Simulation summary

compound & symmetry & system & method & work function [eV] \\
\hline
ZrNb$_2$VN$_4$ & Imm2 & (100) slab, d$_{slab}$ = 4.5 Å & PBEsol & 3.8 \\
Ti$_4$Co$_5$Cu & P4/mmm & (110) slab, d$_{slab}$ = 8.4 Å & r2SCAN & 4.4 \\
Ti$_3$Nb$_2$C$_4$ & C2/m & (001) slab, d$_{slab}$ = 6.5 Å & LDA & 3.2 \\
HfTa2NbN4 & P3m1 & (11-20) surface, 6.0 Å film & r2SCAN & 4.0 \\
AuAsTe & - & slab model of the (010) surface, approximately 8 Å thick, indexed in the ordered unit cell, with Sb on the outermost As sites & HSE06 & 4.5 \\
Ti$_4$SiBi$_2$ & I4/mcm & (101) slab, d$_{slab}$ = 4.4 Å & optB88-vdW & 4.2 \\
PdSe$_2$ & - & slab model of the (11$\bar{2}$0) surface, approximately 8 Å thick, with Mo on the outermost Pd sites & PBEsol & 5.2 \\
LaAg$_2$Al$_2$ & P4/nmm & (100) slab, d$_{slab}$ = 6.6 Å & PBEsol & 3.7 \\